{"formula": "asymmetric high-angle Σ27 GB in fcc Cu (35.4°) with (1 -4 1) and (-11 -4 5) terminating planes and interstitial O", "case": "91 sites prescreened with a machine-learned potential, this one at rank 1 from the most stable, 1.23 solute atoms per square nanometre", "xc": "PBEsol + Landauer transport", "remark": "the same calculation in r2SCAN missed its lab check on pure metals' clean boundaries", "segregation-induced change in GB specific resistance [fΩ m²]": 0.143, "resistance-area product [fΩ m²]": 0.311, "mean electron reflection probability [%]": 26.1, "conductance per area from the Landauer formula [×10¹⁵ S/m²]": 0.8382}
{"formula": "S-decorated Σ3 (111)[1-10] STGB of BCC Mo", "case": "interstitial solute, 5.82×10¹⁴ atoms/cm²", "xc": "r²SCAN + Landauer transport", "remark": "this method missed its lab check on pure metals' clean boundaries; the solute changed the boundary's structure; may not be converged", "segregation-induced change in GB specific resistance [fΩ m²]": 0.512, "resistance-area product [fΩ m²]": 1.30, "mean electron reflection probability [%]": 61.1, "conductance per area from the Landauer formula [×10¹⁵ S/m²]": 0.4706}